Computed values

RbGeSbBr6 in P312 was studied in PBEsol+SOC, where its electron effective mass m* equals 0.68 m₀.

Sc2IrNi in Cmmm was studied in DFT-LDA, where its density of states N(E) averaged over approximately EF ± 0.4 eV equals 0.572 states/eV per atom.